Simulation summary

MACE-MPA-0 (machine-learned potential) run on Mg2ScO4 (space group I4/mmm, no. 139) (remark: without LO-TO splitting) finished: highest zone-center phonon = 680 cm⁻¹
r2SCAN+rVV10 run on Fe5Ge (space group P4/mmm) finished: density of states within about 0.2 eV of the Fermi level = 0.510 states/eV per atom, spin polarisation near the Fermi level = -31.57 %, largest spin moment on one atom = 2.876 μB